| formula | functional | remark | adatom binding energy at the foot of the step, relative to the free atom (negative if bound) [eV] |
|---|---|---|---|
| single Al atom adsorbed at an A-type, square-microfaceted step of Ir(111) | r2SCAN+rVV10 | this method missed its lab check on metal adatoms | -6.273 |
| single Ta atom adsorbed at an A-type, square-microfaceted step of Re(0001) | RPBE | the same calculation in r2SCAN+rVV10 missed its lab check on metal adatoms | -7.806 |
| a single Bi adatom at an A step (with a square microfacet) of Pd(111) | DFT (PBEsol) | the same calculation in r2SCAN+rVV10 missed its lab check on metal adatoms | -5.479 |
| isolated Fe adatom at a close-packed step edge of Ag(100) | RPBE | the same calculation in r2SCAN+rVV10 missed its lab check on metal adatoms; the adatom is metastable, as it's lower once it enters or rearranges the surface | -2.261 |